First-principles data

| Compound | System | Functional | Remark | log10 of the thermal desorption rate constant k_des in s⁻¹ at 200 °C | log10 of the thermal desorption rate constant k_des in s⁻¹ at 300 °C | log10 of the thermal desorption rate constant k_des in s⁻¹ at 400 °C |
|---|---|---|---|---|---|---|
| Al(C2H5)2(EtCp) adsorbed on Al-terminated Ni2Al3(10-11) | - | detailed balance with unit sticking on r2SCAN+rVV10//rev-vdW-DF2 | the same calculation in rev-vdW-DF2 missed its lab check on binding energies; an adsorbate's ring lies on the surface, and has nearly left its metal | -4.6 | -0.5 | 2.3 |
| Al(CH3CH(CH2)CH3)2(acac) adsorbed on Al-terminated NiAl(100) | acac: acetylacetonate | detailed balance with unit sticking on RPBE//rev-vdW-DF2 | the same calculation in rev-vdW-DF2 missed its lab check on binding energies | 10.3 | 12.2 | 13.5 |